Computed values

| formula | space group | method | result |
|---|---|---|---|
| Ba2PtAu2 | Cmcm | r²SCAN | bulk modulus 49 GPa |
| Y2ScPt7P3 | I-4m2 | r²SCAN | net magnetic moment 0.00 μB per atom |